Computed values

## Sr2HfZrO6 (Pmma, #51)
DFT-PBEsol results
heat of formation: -3.46 eV atom⁻¹

## hexagonal Ni2In
WC results
heat of formation: 0.03 eV atom⁻¹

## rubidium tetrafluoroaluminate (P4/mbm, #127)
PW91 results
remark: doubtful: it includes the strain energy of another functional's geometry
heat of formation: -3.39 eV atom⁻¹

## MnWC2 (Amm2, #38)
revPBE results
remark: doubtful: it includes the strain energy of another functional's geometry
heat of formation: 0.65 eV atom⁻¹

## Eu2Sr3Sn2P6 (Pbam, #55)
PBE+U results
heat of formation: -0.87 eV atom⁻¹

## Tl2Na3Ag3Se4 (Cm, #8)
DFT-r2SCAN results
remark: doubtful: it includes the strain energy of another functional's geometry
heat of formation: -0.59 eV atom⁻¹

## Cu5Co3 (P-6m2)
DFT-PBE results
heat of formation: 0.41 eV atom⁻¹

## Pb2OTe (P-4m2)
LAK results
remark: doubtful: it includes the strain energy of another functional's geometry
heat of formation: -0.19 eV atom⁻¹

## TiTaNb2N4 (P4/mmm)
DFT-PBE results
remark: doubtful: it includes the strain energy of another functional's geometry
heat of formation: -1.33 eV atom⁻¹

## K2CoTiO4 (Pmm2, #25)
vdW-DF-C09 results
remark: doubtful: it includes the strain energy of another functional's geometry
heat of formation: -2.11 eV atom⁻¹

## gallium(III) nitride (P-6m2, #187)
r²SCAN+D4 results
heat of formation: 0.29 eV atom⁻¹
measured: GaN (P63mc): formation enthalpy = -160 kJ/mol, or -0.85 eV/atom

## Cu2PbO2 (C2/c, #15)
revPBE results
heat of formation: -0.60 eV atom⁻¹

## Sn3GeO4 (Cm, #8)
DFT (LDA) results
remark: doubtful: it includes the strain energy of another functional's geometry
heat of formation: -1.32 eV atom⁻¹

## TiNbMo2 (Fm-3m, #225)
DFT-PBEsol results
heat of formation: -0.10 eV atom⁻¹

## GaAlN2 (P3m1)
WC results
remark: doubtful: it includes the strain energy of another functional's geometry
heat of formation: -0.98 eV atom⁻¹

## tantalum monocarbide (P63/mmc, #194)
DFT-r2SCAN results
heat of formation: -0.59 eV atom⁻¹
measured: TaC (Fm-3m): formation enthalpy = -0.759 eV/atom (298 K)

## LiNbSe3 (R-3c)
revTPSS results
remark: doubtful: it includes the strain energy of another functional's geometry
heat of formation: -0.71 eV atom⁻¹

## Ru4GeSi (P-6m2)
DFT-PBE results
heat of formation: -0.02 eV atom⁻¹

## Cr3MoN2 (Imm2, #44)
DFT-PBE results
heat of formation: -0.31 eV atom⁻¹

## HfSnO4 (Cmmm, #65)
DFT-PBEsol results
heat of formation: -2.68 eV atom⁻¹

## In5P2As3 (R3m, #160)
PBE+D3(BJ) results
remark: doubtful: it includes the strain energy of another functional's geometry
heat of formation: -0.18 eV atom⁻¹

## rock-salt zinc(II) sulfide (Fm-3m, #225)
DFT-r2SCAN results
heat of formation: -0.67 eV atom⁻¹
measured: ZnS (zincblende, F-43m): formation enthalpy = -206 kJ/mol (298.15 K)

## Cu3Bi3Sn2 (P4mm, #99)
PET-OMAD-S (machine-learned potential) results
heat of formation: 0.18 eV atom⁻¹

## Zn3Sb2O8 (C2/c)
DFT-PBEsol results
remark: doubtful: it includes the strain energy of another functional's geometry
heat of formation: -1.29 eV atom⁻¹